Ni(CH<sub>2</sub>CHCH<sub>2</sub>)<sub>2</sub> + Zn(C<sub>2</sub>H<sub>5</sub>)<sub>2</sub> → Ni(CH<sub>2</sub>CHCH<sub>2</sub>)(C<sub>2</sub>H<sub>5</sub>) + Zn(CH<sub>2</sub>CHCH<sub>2</sub>)(C<sub>2</sub>H<sub>5</sub>) (gas-phase ligand exchange) was studied in transition-state theory with Eckart tunneling on PW6B95-D3(BJ)//ωB97X-D3(BJ) (remark: not checked against measurements), where its log10(k<sub>∞</sub>/cm³ molecule⁻¹ s⁻¹) at 100 °C equals -21.0, its log10(k<sub>∞</sub>/cm³ molecule⁻¹ s⁻¹) at 200 °C equals -18.4, its log10(k<sub>∞</sub>/cm³ molecule⁻¹ s⁻¹) at 300 °C equals -17.4 and its log10(k<sub>∞</sub>/cm³ molecule⁻¹ s⁻¹) at 400 °C equals -17.1.